{"formula": "monolayer MoS2 with an areal density of 2.9 nm⁻² of F substituted on the S sublattice", "case": "recoil ejection of MoF from the surface, E_kick = 14.24 eV away from the surface along its normal, on MoF as a whole incl. bridging ligands, single run, 5 Mo-S and 1 F-Mo anchoring bonds, Mo 1.53 Å below the topmost atom, 1.40 nm² cell, 0 K", "xc": "r2SCAN molecular dynamics", "magnetic moment within the MoF's atomic spheres (at 10.66 fs) [μB]": 0.03, "magnetic moment within the MoF's atomic spheres (at 24.28 fs) [μB]": 1.49, "magnetic moment within the MoF's atomic spheres (at 40.89 fs) [μB]": 2.34, "magnetic moment within the MoF's atomic spheres (at 59.12 fs) [μB]": 2.63, "magnetic moment within the MoF's atomic spheres (at 78.47 fs) [μB]": 2.73, "magnetic moment within the MoF's atomic spheres (at 94.81 fs) [μB]": 2.55}